Computed values

With r2SCAN+rVV10, we obtain for polar orthorhombic (Pca21) HfO2 with Cd on 3.12% of the cation sites and compensating vacancies on 1.56% of the O sites (stress-free, one quasi-random Hf31CdO63 cell, uniform polarization reversal through the tetragonal structure) (remark: not checked against measurements) a ferroelectric switching energy barrier of 68.2 meV per formula unit, an energy offset of the reversed-polarization state from the starting state, without dopant migration of 13.0 meV per formula unit and a Ps = ΔP/2 along the c axis of 49.9 μC/cm².
Calculations on Ga_{Si} in 4H-SiC (4H polytype, charge -1, on the Si site with 4 C at 1.89 to 1.90 Å, atom: C with 3 Si at 1.84 to 1.85 Å and 1 Ga at 2.00 Å, 2.0 Å from the defect) with HSE06 ΔSCF on r2SCAN geometries (remark: such values missed their lab check) yield a C 1s BE shift referenced to the same crystallographic site in the pristine host of -0.95 eV and a C 1s core-level binding energy shift relative to the average over C sites in the perfect crystal of -0.93 eV.
Calculations on the W-W contact between bcc (110) faces with interfacial C at 7 at/nm² (listed from the bottom up, close-packed rows parallel) with PBEsol + spin-orbit coupling + Landauer transport (remark: the same calculation in r2SCAN missed its lab check on sharp joins of pure metals; an idealized interface) yield an ASR (area-specific resistance) of 1.31 fΩ m², an average electron reflection coefficient of 49.4 % and a conductance per area from the Landauer formula of 0.3781 ×10¹⁵ S/m².
With r2SCAN+rVV10, we obtain for a free-standing (10-10) film of 6 cation layers cut from wurtzite (P63mc) ZnO (at +2% biaxial strain, bare) (remark: not checked against measurements) a surface energy σ (mean of both faces, relative to the equally strained crystal) of 1.19 J m⁻², an energy relative to the bulk wurtzite (P63mc) phase without strain of 227.7 meV per cation, an energy of the equally strained crystal that it was cut from relative to the bulk wurtzite (P63mc) phase without strain of 11.2 meV per cation and a magnitude of the vacuum-level offset between the two faces of 0.01 eV.
Calculations on the band of the C-H stretch of CH bonded to two C and Hf (5 modes per cell) at the reacting site after the step O-Hf(C5H5)(NMe2)2* → O-HfH(C5H5)(NMe2)* + MeN=CH2 (earlier: HfCp(NMe2)3 binds at O-H and loses NMe2 as HNMe2) on α-cristobalite SiO₂(101) surface with 4.9 single silanol groups per nm² (1.6 nm² cell) with r2SCAN+rVV10 (remark: the product may have lower forms) yield an average length of the stretching bonds of 1.081 Å and a longitudinal Cartesian force constant between the bonded atoms of 33.8 eV/Å².
Calculations on the reaction CH3* → CH2* + H* on Si-terminated ZrSi2(021) (axes c < a < b) with optB88-vdW//rev-vdW-DF2 (remark: not checked against measurements) yield a reaction energy at infinite separation of the adsorbed species of 0.30 eV.
Calculations on gaseous NbCl4 with PBE0-D3(BJ) yield a d(Nb-Cl), centre to ligand of 2.266 Å, an IAO net atomic charge on the central niobium atom of 1.18 e and a Bader partial charge on the Nb centre of 2.12 e.
With HSE06, we obtain for an O vacancy (charge +1; the missing O was bonded to 1 In and 3 Ga; nearest metals Ga at 2.0 Å, Ga at 2.3 Å, Ga at 2.4 Å, In at 2.5 Å and Ga at 3.7 Å) in non-crystalline InGaZnO₄ (remark: not checked against measurements; a learned potential made the glass; it may ionize in a larger cell) an energy measured from the midpoint of the two neighbouring charge states' energies (never thermodynamically stable if positive) of 0.44 eV.